| crystal | space group | system | functional | remark | result |
|---|---|---|---|---|---|
| nickel monoaluminide | Pm-3m, #221 | free-standing [110] nanowire (d = 0.94 nm), Al<sub>12</sub>Ni<sub>12</sub> per period, 24 atoms in total | RPBE on rescaled r2SCAN geometries | - | density of states at the Fermi level 0.569 states/(eV atom) |
| nickel disilicide | Fm-3m, #225 | free-standing [100] nanowire (d = 0.43 nm), Ni<sub>2</sub>Si<sub>4</sub> per period, 6 atoms in total | PBEsol on rescaled r2SCAN geometries | partly reconstructed from the ideal cut | density of states at the Fermi level (broadened, with the Fermi level inside its gap) 0.0722 states/(eV atom) |
| iridium | Fm-3m, #225 | freestanding (100) thin film (t = 1.16 nm), 6 atomic layers thick, top surface covered by an ordered chlorine overlayer at 6.7 atoms nm⁻² | r2SCAN meta-GGA | - | density of states at the Fermi level (per atom of the conductor) 0.863 states/(eV atom) |
| CoSi2 | Fm-3m | randomly placed interstitial H atoms, 5.8 per 100 lattice sites | LDA on PBEsol geometries | - | density of states at the Fermi level 0.27 states/(eV atom) |
| osmium | P6<sub>3</sub>/mmc, #194 | free-standing [0001] nanowire (d = 1 nm), 24 atoms/cell | RPBE on rescaled r2SCAN geometries | functionals differ widely on its moments | density of states at the Fermi level 1.20 states/(eV atom) |
| niobium monophosphide | I4<sub>1</sub>md, #109 | free-standing [100] nanowire (d = 0.99 nm), Nb<sub>8</sub>P<sub>8</sub> per period, 16 atoms in total | PBEsol on rescaled r2SCAN geometries | - | density of states at the Fermi level 0.734 states/(eV atom) |
| titanium disilicide | Fddd, #70 | random distribution of interstitial hydrogen, 11.9 for every 100 atomic sites of the perfect crystal | LDA on PBEsol geometries | - | density of states at the Fermi level 0.21 states/(eV atom) |
| Ir<sub>20</sub>Si<sub>80</sub> as a non-crystalline solid | - | generated by melt quenching | LDA on PBEsol geometries | not fully relaxed; a learned potential made the glass | density of states at the Fermi level 0.26 states/(eV atom) |
| TiN | Fm-3m | free-standing 0.61 nm thick (111) film, 5 atomic layers, both faces Ti-terminated | r2SCAN meta-GGA | magnetic here, unlike the bulk, perhaps spuriously | density of states at the Fermi level 0.493 states/(eV atom) |
| Al2Sc | Fd-3m | randomly placed Sc atoms on Al sites, 5.9 per 100 lattice sites, or 9% of the Al sites | r2SCAN on PBEsol geometries | - | density of states at the Fermi level 0.63 states/(eV atom) |
| tantalum monoarsenide | I4<sub>1</sub>md, #109 | freestanding (112) thin film (t = 1.12 nm), 10-atomic-layer slab, asymmetrically terminated, topmost layer Ta | RPBE on rescaled r2SCAN geometries | functionals differ widely on its moments | density of states at the Fermi level 0.662 states/(eV atom) |
| titanium(IV) carbide | Fm-3m, #225 | randomly distributed Si_Ti substitutional defects, defect-to-lattice-site ratio 12.0:100, corresponding to 24% of the titanium positions | LDA on PBEsol geometries | - | density of states at the Fermi level 0.17 states/(eV atom) |
| cobalt monosilicide | P2<sub>1</sub>3, #198 | free-standing [100] nanowire (d = 1.08 nm), Co<sub>19</sub>Si<sub>19</sub> per period, 38 atoms in total | PBEsol on rescaled r2SCAN geometries | functionals differ widely on its moments | density of states at the Fermi level 0.645 states/(eV atom) |
| TaC | Fm-3m | randomly placed H atoms on C sites, 2.9 per 100 lattice sites, or 6% of the C sites | r2SCAN on PBEsol geometries | - | density of states at the Fermi level 0.29 states/(eV atom) |
| niobium monoarsenide | I4<sub>1</sub>md, #109 | freestanding (001) thin film (t = 1.77 nm), 12-atomic-layer slab, asymmetric termination, ordered N adsorption on the Nb-terminated top side at a coverage of 8.3 × 10¹⁴ atoms/cm² | PBEsol on rescaled r2SCAN geometries | - | density of states at the Fermi level (per atom of the conductor) 0.372 states/(eV atom) |
| titanium monoaluminide | P4/mmm, #123 | site-exchange disorder, chemical long-range order 0.49 on a scale from 0 for random to 1 for ordered | LDA on PBEsol geometries | - | density of states at the Fermi level 0.92 states/(eV atom); energy above the perfect crystal 0.117 eV/atom |
| Pt | Fm-3m | free-standing 0.42 nm thick (110) film, 3 atomic layers | r2SCAN on rescaled PBEsol geometries | - | density of states at the Fermi level 1.18 states/(eV atom) |
| CoAl | Pm-3m | free-standing 0.85 nm diameter [110] nanowire, 20 atoms per repeat, as Al10Co10 | RPBE on rescaled PBEsol geometries | - | density of states at the Fermi level 0.855 states/(eV atom) |
| Cu | Fm-3m | randomly placed Ru atoms on Cu sites, 2.9 per 100 lattice sites | LDA on PBEsol geometries | - | density of states at the Fermi level 0.33 states/(eV atom) |
| Al3Sc | Pm-3m | free-standing 0.61 nm thick (100) film, 3 atomic layers, both faces Al-terminated | PBEsol on rescaled r2SCAN geometries | - | density of states at the Fermi level 0.640 states/(eV atom) |
| NiSi | Pnma | free-standing 1 nm diameter [010] nanowire, 22 atoms per repeat, as Ni11Si11 | RPBE on rescaled r2SCAN geometries | - | density of states at the Fermi level 0.521 states/(eV atom) |
| rhodium monosilicide | P2<sub>1</sub>3, #198 | free-standing [110] nanowire (d = 0.44 nm), Rh<sub>4</sub>Si<sub>4</sub> per period, 8 atoms in total | RPBE on rescaled r2SCAN geometries | partly reconstructed from the ideal cut | density of states at the Fermi level 0.913 states/(eV atom) |
| PtAl | P2<sub>1</sub>3, #198 | free-standing [111] nanowire (d = 0.59 nm), Al<sub>8</sub>Pt<sub>8</sub> per period, 16 atoms in total | PBEsol + non-self-consistent spin-orbit coupling on rescaled r2SCAN geometries | partly reconstructed from the ideal cut | density of states at the Fermi level 0.515 states/(eV atom) |
| Ag | Fm-3m | free-standing 1.85 nm thick (100) film, 9 atomic layers | RPBE on rescaled r2SCAN geometries | - | density of states at the Fermi level 0.287 states/(eV atom) |
| ruthenium monoaluminide | Pm-3m, #221 | randomly distributed W_Al substitutional defects, defect-to-lattice-site ratio 2.8:100, corresponding to 6% of the aluminum positions | LDA on PBEsol geometries | - | density of states at the Fermi level 0.74 states/(eV atom) |
| palladium monosilicide | Pnma, #62 | randomly distributed Pd_Si substitutional defects, defect-to-lattice-site ratio 6.2:100, corresponding to 12% of the silicon positions | DFT (PBEsol) | a cell changed shape, which a film might not allow | density of states at the Fermi level 0.28 states/(eV atom) |
| IrAl | Pm-3m, #221 | Al lattice sites left vacant at random, defect-to-lattice-site ratio 11.8:100, corresponding to 24% of the aluminum positions | DFT (PBEsol) | - | density of states at the Fermi level 0.50 states/(eV atom) |
| elemental ruthenium | P6<sub>3</sub>/mmc, #194 | free-standing [2-1-10] nanowire (d = 0.94 nm), 14 atoms/cell | PBEsol + non-self-consistent spin-orbit coupling on rescaled r2SCAN geometries | functionals differ widely on its moments; its moments gain little, and may vanish with more k-points | density of states at the Fermi level 1.62 states/(eV atom) |
| Ti | P63/mmc | randomly placed interstitial H atoms, 3.1 per 100 lattice sites | DFT (PBEsol) | - | density of states at the Fermi level 1.0 states/(eV atom) |
| OsAl | Pm-3m, #221 | Al lattice sites left vacant at random, defect-to-lattice-site ratio 6.1:100, corresponding to 12% of the aluminum positions | LDA on PBEsol geometries | - | density of states at the Fermi level 0.69 states/(eV atom) |
| dipalladium silicide | P-62m, #189 | site-exchange disorder, chemical long-range order 0.76 on a scale from 0 for random to 1 for ordered | LDA on PBEsol geometries | the lattice partly rebuilt itself on relaxing; a cell changed shape, which a film might not allow; not fully relaxed | density of states at the Fermi level 0.28 states/(eV atom); energy above the perfect crystal 0.152 eV/atom |
| iridium monosilicide | Pnma, #62 | site-exchange disorder, chemical long-range order 0.90 on a scale from 0 for random to 1 for ordered | DFT (PBEsol) | a cell changed shape, which a film might not allow | density of states at the Fermi level 0.31 states/(eV atom); energy above the perfect crystal 0.102 eV/atom |